Computed values

| Compound | Space group | Case | Theory | Remark | Quadrupole coupling eQVzz/h of ⁶⁹Ga [MHz] | Field-gradient asymmetry η | Net spin on the atom (in its Voronoi cell) [electrons] | Net p spin on the atom (in its PAW sphere) [electrons] | Net d spin on the atom (in its PAW sphere) [electrons] |
|---|---|---|---|---|---|---|---|---|---|
| wurtzite gallium mononitride | P6_3mc, No. 186 | Li_Ga–P_N center, charge +1, spin 1/2, about C1 symmetry, nucleus: Ga with 3 N at 1.88 to 1.90 Å, 2.94 Å from the atom with the most spin | HSE | this charge is never the stable one | 93.8 | 0.11 | 0.031 | 0.009 | 0.003 |